According to WC, Fe₄Ni₅ (I4/mmm) has a total magnetic moment per atom of 1.6 μB/atom.

According to HSE06 hybrid DFT, Ba₂Pd₆GeAs (R-3m) has a theoretical band-gap energy of 0.0 eV.